Simulation summary

formula; space group; functional; result
Ca2Pt2Ga3Sn; Cm; r2SCAN meta-GGA; single-crystal elastic constant C46 1.9 GPa
cubic InNi4Mg; F-43m, No. 216; r2SCAN meta-GGA; "single-crystal elastic constant C11 220 GPa; single-crystal elastic constant C12 114 GPa; single-crystal elastic constant C44 59.6 GPa"
monoclinic MnCr3Hf2; C2/m, No. 12; r2SCAN meta-GGA; "single-crystal elastic constant C11 192 GPa; single-crystal elastic constant C12 41.1 GPa; single-crystal elastic constant C13 65.6 GPa; single-crystal elastic constant C22 203 GPa; single-crystal elastic constant C23 39.1 GPa; single-crystal elastic constant C33 213 GPa"
Ti3CrIr2; Cmmm; r2SCAN meta-GGA; "single-crystal elastic constant C11 373 GPa; single-crystal elastic constant C12 170 GPa; single-crystal elastic constant C13 142 GPa; single-crystal elastic constant C22 376 GPa; single-crystal elastic constant C23 137 GPa; single-crystal elastic constant C33 400 GPa"